| compound | symmetry | system | theory | remark | result |
|---|---|---|---|---|---|
| CCHCHCCHC adsorbed on Rh(111) with an O precoverage of 6.0 nm⁻² | - | 1.01 nm² cell | r2SCAN+rVV10//rev-vdW-DF2 | the same calculation in rev-vdW-DF2 missed its lab check on clean surfaces; the slab's lower magnetic state isn't used | formation energy ΔE_f with respect to gaseous CH₄ and H₂ 7.97 eV; adsorption energy difference from the bare surface (positive if weaker) 1.26 eV |
| O interstitial at the asymmetric Σ23 (5 -14 3)/(-5 -13 6) grain boundary in bcc Mo (40.5° misorientation) | - | site ranked 27 of 86 from the most stable by a learned potential, 0.66 solute atoms per nm² | PBEsol + Landauer transport | the same calculation in r2SCAN missed its lab check on pure metals' clean boundaries | solute-induced increase in specific grain boundary resistance 0.031 fΩ m²; areal resistance 0.922 fΩ m²; mean reflection coefficient for electrons arriving from the (5 -14 3) grain 53.9 %; mean reflection coefficient for electrons arriving from the (-5 -13 6) grain 53.4 %; Landauer G/A 0.5820 ×10¹⁵ S/m² |
| NiAl (nickel monoaluminide) | Pm-3m, cubic | freestanding 0.4 nm (110) film, 2 atomic layers, 300 K, current along [001] | r2SCAN | not checked against measurements | width-normalised ballistic conductance for a chemical potential shift of -0.2 eV 6.84 G₀/nm; width-normalised ballistic conductance for a chemical potential shift of -0.1 eV 7.20 G₀/nm; width-normalised ballistic conductance for a chemical potential shift of +0.1 eV 6.31 G₀/nm; width-normalised ballistic conductance for a chemical potential shift of +0.2 eV 6.16 G₀/nm |
| bare AlN(10-10) | - | surface Al atom (bonded to 3 N, and to Cl of the adsorbate; level with the adsorbate-free surface's top heavy atom; Al-N 1.85 to 1.91 Å, Al-adsorbate Cl 2.34 Å; one of 2 alike) beside reacted AlCl3 (split into AlCl2 (on Al and N) and Cl (on Al)), coverage 1.08 per nm² | r2SCAN on r2SCAN+rVV10 geometries | other products may be lower | Bader atomic charge q(Al) in the electronic ground state 2.40 e; final-state Bader charge of Al, including the core-hole charge 2.57 e; spread of the Al 2p3/2 initial-state shifts across like atoms (highest minus lowest) 0.17 eV |